Simulation summary

Cu2AlBSe4 [I-4, No. 82]; DFT-r2SCAN; bulk modulus 83 GPa
Pb2Sb2O4BrCl [Amm2, No. 38], uniaxial strain ε = -1.6% along [001]; DFT-r2SCAN; volume per atom 19 Å^3/atom
NiPt [Pm-3m, No. 221], using the NiAl cell parameters; HISS (remark: without LO-TO splitting); highest-frequency Γ mode without LO–TO splitting 301 1/cm
Sc3H2FBr3I3 [Cm]; DFT (LDA) (remark: doubtful: it includes the strain energy of another functional's geometry); alloy formation enthalpy from the R3m parent compounds ScHBrI and ScFBrI 0.154 meV per atom
Sc2InAl3N6 [P-3m1, No. 164]; PET-OMAD-S (machine-learned potential); bulk modulus 217 GPa
NbRe4 [I4/mmm, No. 139]; DFT-r2SCAN; density of states N(E) averaged over approximately E_F ± 0.2 eV 0.853 states/eV per atom; Drude plasma energy ħω_p averaged over directions 7.714 eV; Drude ħω_p (ab-plane component) 8.044 eV; ħω_p,c 7.007 eV; ⟨ρλ⟩ (orientational average) 5.711 10⁻¹⁶ Ω m²; resistivity–mean free path product in the basal plane 5.170 10⁻¹⁶ Ω m²
MnAg2AuS4 [I-42m, No. 121], +0.5% (001) biaxial strain; DFT-PBEsol (remark: without LO-TO splitting); highest-frequency Γ mode without LO–TO splitting 400 1/cm
Zr2CSi [Pmc21, No. 26]; PET-MAD-S 1.6 (machine-learned potential); volume per atom 15 Å^3/atom
CuIn2PS2 [I-4m2, No. 119]; DFT-r2SCAN; theoretical direct gap E_g,dir 0.219 eV
Cd2Sn2SSe2Te [Pmm2, No. 25]; PET-MAD-S 1.6 (machine-learned potential) (remark: without LO-TO splitting); highest-frequency Γ mode without LO–TO splitting 203 1/cm
Na2ScSbS4 [P2/m, No. 10]; DFT-PBEsol; enthalpy of formation -1.2 eV per atom
CaMgBiH [P4/nmm, No. 129]; SevenNet-l3i5 (machine-learned potential); bulk modulus 32 GPa
MoIr5 [Cmmm]; HSE12s (remark: without LO-TO splitting); highest-frequency Γ mode without LO–TO splitting 242 1/cm
MnIn [P6/mmm, No. 191], uniaxial strain ε = -2% along [11-20]; DFT-r2SCAN; density of states N(E) averaged over approximately E_F ± 0.2 eV 0.503 states/eV per atom; electron spin polarization in an energy window around E_F -47.54 %; largest on-site spin moment 3.879 Bohr magnetons; energy relative to the unstrained structure 3.534 meV per atom; uniaxial stress (+ tensile, − compressive) -2.544 GPa
GaAl2PAs2 [P3m1, No. 156]; DFT-r2SCAN; cell length a 3.963 Å; lattice constant c 9.702 Å; ρ 3.831 g/cm3; mean nearest-neighbour (NN) spacing 2.412 Å; shortest bond length from Ga to its first coordination sphere 2.439 Å; maximum first-shell bond length around gallium 2.451 Å
YAu4Sn [P6/mmm, No. 191]; HSEsol; theoretical band gap 0.0 eV